First-principles data

[GGA-PBEsol] In5N3P2 [R3m], Va_N⁰ (site 1 of 3), 30-atom supercell, referenced to the pure elements (remark: doubtful: it relaxed to a cell whose proportions differ from the given one's by over 8%): formation energy = 1.26 eV
[HSE] NbTi8(001) [I4/mmm], t_film = 4.0 Å: work function = 4.18 eV
[MACE-MPA-0 (machine-learned potential)] Ga3FeMg2 [P63/mmc]: shear modulus (VRH average) = 38.35 GPa, Young's modulus E in the Hill approximation = 96.05 GPa, C11 = 104.4 GPa, C12 = 42.21 GPa, C13 = 37.22 GPa, C33 = 143.2 GPa
[r²SCAN] BiCuBaAs(100) [P4/nmm], t_film = 4.4 Å (remark: doubtful): work function = 4.08 eV